{"formula": "Chevrel-phase YMo6Se8", "xc": "r²SCAN", "mean surface energy of the equilibrium morphology [J/m²]": 0.42, "fraction of the Wulff shape covered by the predominant {hkl} family [%]": 71, "flatness of the equilibrium crystal shape": 1, "crystal elongation from the Wulff construction": 1.2, "degree of sphericity of the equilibrium crystal habit": 0.87, "5 nm particle formation energy [eV per atom]": -0.765}